Formula & Symmetry & Functional & Remark & ω_max(Γ) [1/cm] \\
\hline
TiTaNb & I4mm & PET-OMat-S (machine-learned potential) & without LO-TO splitting & 179 \\